Computed values

Bi2Ge2Se5, 2D slab, -0.5% biaxial strain in its plane by TPSS (remark: doubtful) => m_h* (harmonic average over directions) 0.923 m₀